First-principles data

When Al substituting for Ge (site 2 of 2) in Y8Ge5S [I-4] (1 in 10) is calculated with HSEsol (remark: doubtful: the cells may differ in a second way, such as a distortion that only some of them made, so their differences needn't come from the stated change), the near-Fermi-level density of states (DOS, window half-width ≈ 0.4 eV) is 0.554 states/eV per atom. When Ti₅B₆ [No. 65] is calculated with r²SCAN+SOC (remark: doubtful: the average over energy may be far from the value at the Fermi level itself, and can even change the other way), the near-Fermi-level density of states (DOS, window half-width ≈ 0.4 eV) is 0.431 states/eV per atom. When HfZrNi12Sb2 [I4/mmm] is calculated with DFT-PBEsol, the near-Fermi-level density of states (DOS, window half-width ≈ 0.4 eV) is 0.532 states/eV per atom and the ΔH_mix relative to HfNi₆Sb (P4/mmm) and ZrNi₆Sb (P4/mmm) is 0.209 meV per atom. When a neutral Ge self-interstitial (Geᵢ) in Ge₂Si₃C₃ [No. 38] (32-atom cell) is calculated with SOGGA, the near-Fermi-level density of states (DOS, window half-width ≈ 0.4 eV) is 0.174 states/eV per atom. When ScHfCoCu [No. 216] is calculated with BEEF-vdW, the near-Fermi-level density of states (DOS, window half-width ≈ 0.4 eV) is 0.770 states/eV per atom, the electron spin polarization in an energy window around EF is -1.00 % and the largest atomic spin magnetic moment is 0.294 Bohr magnetons. When BaCaAg2Zn2 [C2/m] is calculated with r²SCAN+SOC, the near-Fermi-level density of states (DOS, window half-width ≈ 0.4 eV) is 0.619 states/eV per atom. When Zn on the Al site (Zn_Al) (13-fold site) in IrAl₂ [No. 157] (1 in 36) is calculated with DFT-PBEsol, the near-Fermi-level density of states (DOS, window half-width ≈ 0.4 eV) is 0.269 states/eV per atom. When Fe substituting for Cu in La2CuO4 [Cmce] (1 in 4) is calculated with DFT-r2SCAN, the near-Fermi-level density of states (DOS, window half-width ≈ 0.4 eV) is 0.108 states/eV per atom, the electron spin polarization in an energy window around EF is -19.14 %, the cell spin magnetic moment is 3.585 Bohr magnetons and the largest atomic spin magnetic moment is 3.406 Bohr magnetons. We ran DFT-PBEsol on Ta₄Nb₄AsP₇ [No. 8] and found that its near-Fermi-level density of states (DOS, window half-width ≈ 0.4 eV) is 0.209 states/eV per atom. When Sb on the Te site (Sb_Te) (next to 3 Ti) in TiPtTe₄ [No. 164] (1 in 16) is calculated with DFT-r2SCAN (remark: doubtful), the near-Fermi-level density of states (DOS, window half-width ≈ 0.4 eV) is 0.346 states/eV per atom. When Ni2Pt2Ag5 [Immm] is calculated with DFT-PBEsol, the near-Fermi-level density of states (DOS, window half-width ≈ 0.4 eV) is 0.959 states/eV per atom, the electron spin polarization in an energy window around EF is -22.64 %, the largest atomic spin magnetic moment is 0.328 Bohr magnetons and the ΔH_mix relative to Ni₄Ag₅ (I4/mmm) and Pt₄Ag₅ (I4/mmm) is -24.73 meV per atom. We ran optB88-vdW on Zr₅MnSb₃ [No. 193] and found that its near-Fermi-level density of states (DOS, window half-width ≈ 0.4 eV) is 0.791 states/eV per atom, its electron spin polarization in an energy window around EF is -10.07 % and its largest atomic spin magnetic moment is 2.396 Bohr magnetons.